Simulation summary

Within DFT (r2SCAN), Ni8PtP2 (space group Cm, No. 8) is found to have a real relative permittivity (n² − k²) at 633 nm of -6.8 and an ε2 at 633 nm of 20.
C12H18N8O2 (space group P-1) was studied in r2SCAN+rVV10 shifted to the HSE06 gap, where its refractive index at 589 nm in a direction 24° from the b axis equals 1.52, its RI at 589 nm (31° from the c axis) equals 1.75 and its n (λ = 589 nm, E at 40° to a) equals 1.90.
Within r2SCAN+rVV10, La6TeSe2S3 (space group C2/m, No. 12) is found to have an unscreened Drude plasma energy of 3.12 eV, a smallest principal value of unscreened ħω_p of 2.00 eV, an energy of the lowest plasmon mode of 11.42 eV, a −ε1/ε2 at 633 nm of 0.88, a solar-weighted absorptance of an optically thick sample of 45 % and a luminous transmittance of a 10 nm thick film of 75 %.
TiNiAs2 (space group Pnma) was studied in DFT (r2SCAN), where its real relative permittivity (n² − k²) at 633 nm equals 4.5 and its ε2 at 633 nm equals 19.